Simulation summary

Formula & Space group & System & Theory & Ionization energy [eV] & expt. \\
\hline
Cd2Sn3O8 & C2/m & (100) surface, 10.6 Å film & r2SCAN meta-GGA & 6.55 & - \\
rock-salt silver monochloride & No. 225 & (001) surface plane, 14.0 Å film & DFT (PBEsol) & 5.56 & AgCl (Fm-3m): ionisation energy = 6 eV (photoemission threshold) \\
sinoite (disilicon dinitride oxide) & - & (010) surface plane, 5.5 Å film & DFT (PBE) & 6.07 & - \\
β-Ge3N4 & P63/m & (0001) surface, 7.7 Å film & revPBE+D3(BJ) & 5.86 & - \\